First-principles data

Formula	Space group	Method	Remark	Energy of formation [eV per atom]
Cd₂HgZn₂Se₅	#160	HSE06	-	-0.69
Rh2CuGa	Fm-3m	RPA@r2SCAN	-	-0.41
HfTi3Zn4	I4/mmm	SevenNet-l3i5 (machine-learned potential)	doubtful: it relaxed to a cell whose proportions differ from the given one's by over 8%	-0.21
Sn₃TeSeI₂	#8	PET-OMAD-S (machine-learned potential)	-	-0.47
Cu2Ag	P-3m1	MS-PBEl	-	0.13
Hf₃Nb₃Au₂	#155	r2SCAN+rVV10	-	-0.28
MgZn₃S₂Se₂	#6	LDA	doubtful: it includes the strain energy of another functional's geometry	-0.91
PbAt₂	#186	r2SCAN+rVV10	-	-0.83